First-principles data

r²SCAN predicts that VFeLi$_{3}$O$_{5}$ [Cm, monoclinic] has a mass density of 4.03 g/cm^3 and a cohesive energy per atom of 5.08 eV/atom.